Task: estimate the PBEsol result for the (0001) face of Co$_{3}$Fe$_{4}$ (space group R$\bar{3}$m) (11.3 Å thick film).
Answer: surface energy 2.81 J/m²

Q: What does WC give for the (010) face of AuCa$_{2}$Pd (space group P2$_{1}$/m) (6.7 Å thick film) (remark: doubtful: it includes the strain energy of another functional's geometry)?
A: The surface energy is 1.04 J/m².

Q: What does PBEsol give for the (0001) face of In$_{3}$Rh$_{2}$ (space group P$\bar{3}$m1) (10.9 Å thick film)?
A: The surface energy is 1.06 J/m².

Q: What does SevenNet-l3i5 (machine-learned potential) give for the (110) face of FeTi$_{4}$Zn (space group P4/mmm) (4.2 Å thick film)?
A: The surface energy is 1.36 J/m².

Task: estimate the PET-OMat-S (machine-learned potential) result for the (001) face of Fe$_{4}$NiPd$_{4}$ (space group I4/mmm) (5.4 Å thick film).
Answer: surface energy 1.84 J/m²

Q: What does r2SCAN give for the (110) face of Au$_{4}$HfSc (space group P4/mmm) (9.9 Å thick film)?
A: The surface energy is 1.30 J/m².

Q: What does PBEsol give for the (100) face of ordered Cd$_{0.2}$Hg$_{0.8}$Se$_{0.4}$Te$_{0.6}$ (space group I$\bar{4}$m2) (9.0 Å thick film)?
A: The surface energy is 0.19 J/m².

Q: What does PBEsol give for the (010) face of SbSc$_{3}$Se$_{2}$ (space group C2/c) (17.6 Å thick film)?
A: The surface energy is 0.94 J/m².

Task: estimate the r2SCAN result for the (110) face of LaPt$_{2}$Y (space group Amm2) (10.2 Å thick film).
Answer: surface energy 1.02 J/m²

Task: estimate the r2SCAN result for the (001) surface of K2RuBr6 (space group C2/m) (11.8 Å film).
Answer: surface energy 0.09 J/m²

Task: estimate the optB88-vdW result for the (010) surface of IrRhAl4 (space group C2/m) (7.1 Å film) (remark: doubtful: it includes the strain energy of another functional's geometry).
Answer: surface energy 2.11 J/m²

Task: estimate the PBEsol result for the (010) face of BiGePt$_{2}$ (space group Pbcm) (7.3 Å thick film).
Answer: surface energy 0.85 J/m²

Q: What does PBEsol give for the (100) face of BeCd$_{2}$SeTe$_{2}$ (space group I$\bar{4}$m2) (8.5 Å thick film)?
A: The surface energy is 0.32 J/m².

Q: What does HSE06 give for the (100) face of Co$_{2}$GePSr (space group I4mm) (3.8 Å thick film) (remark: doubtful: it includes the strain energy of another functional's geometry)?
A: The surface energy is 1.39 J/m².

Task: estimate the r2SCAN+rVV10 result for the (11$\bar{2}$0) face of SSc$_{2}$Si (space group R$\bar{3}$m) (3.7 Å thick film).
Answer: surface energy 1.36 J/m²

Q: What does r2SCAN+SOC give for the (001) surface of Y3Cu4Si2 (space group C2/m) (7.7 Å film)?
A: The surface energy is 1.23 J/m².

Task: estimate the r2SCAN result for the (010) face of Cl$_{2}$CuLi$_{4}$N (space group Immm) (14.7 Å thick film).
Answer: surface energy 0.41 J/m²

Task: estimate the MACE-MPA-0 (machine-learned potential) result for the (100) face of Ga$_{2}$MgPtSr (space group Imm2) (4.4 Å thick film).
Answer: surface energy 0.74 J/m²

Q: What does WC give for the (100) face of As$_{2}$BaCrCu (space group I$\bar{4}$m2) (6.1 Å thick film) (remark: doubtful: it includes the strain energy of another functional's geometry)?
A: The surface energy is 1.12 J/m².

Q: What does r2SCAN+D3(BJ)-ATM give for the (110) face of IrMgScZr (space group F$\bar{4}$3m) (4.7 Å thick film)?
A: The surface energy is 1.46 J/m².

Q: What does LDA give for the (100) face of GeSY (space group P4/nmm) (11.2 Å thick film) (remark: doubtful: it includes the strain energy of another functional's geometry)?
A: The surface energy is 1.37 J/m².

Task: estimate the PBEsol result for the (101) surface of La2Rh2Pd (space group P4/mbm) (6.9 Å film).
Answer: surface energy 1.11 J/m²

Task: estimate the r2SCAN result for the (10-11) surface of Sc2Hf2Zr (space group R-3m) (8.2 Å film).
Answer: surface energy 1.64 J/m²

Q: What does r2SCAN+D3(BJ)-ATM give for the (001) face of ordered Ta$_{0.2}$Nb$_{0.8}$ (space group I4/m) (8.2 Å thick film)?
A: The surface energy is 2.75 J/m².

Task: estimate the LDA result for the (010) face of PbSn$_{5}$Te$_{6}$ (space group C2/m) (6.7 Å thick film) (remark: doubtful: it includes the strain energy of another functional's geometry).
Answer: surface energy 0.58 J/m²

Task: estimate the HSE06 result for the (11$\bar{2}$0) face of ζ-N$_{3}$Ti$_{4}$ (7.4 Å thick film) (remark: doubtful: it includes the strain energy of another functional's geometry).
Answer: surface energy 2.83 J/m²

Task: estimate the r2SCAN result for the (0001) surface of CoPt2Al4 (space group R-3m) (13.5 Å film).
Answer: surface energy 1.50 J/m²

Task: estimate the PBEsol result for the (100) face of Rh$_{3}$Ru (space group I4/mmm) (9.4 Å thick film).
Answer: surface energy 2.99 J/m²

Task: estimate the MS-PBEl result for the (110) face of MgRh$_{2}$W (space group P4/mmm) (6.1 Å thick film) (remark: doubtful: it includes the strain energy of another functional's geometry).
Answer: surface energy 2.22 J/m²

Q: What does r2SCAN give for the (11-20) surface of Li3CuCl4 (space group R3m) (5.7 Å film)?
A: The surface energy is 0.22 J/m².

Task: estimate the PBEsol result for the (001) surface of ZrTa5Mo6 (space group Immm) (13.6 Å film).
Answer: surface energy 2.97 J/m²

Q: What does HSE06 give for the (100) face of Ca$_{2}$Cl$_{2}$CuO$_{2}$ (space group I4/mmm) (3.8 Å thick film) (remark: doubtful: it includes the strain energy of another functional's geometry)?
A: The surface energy is 0.58 J/m².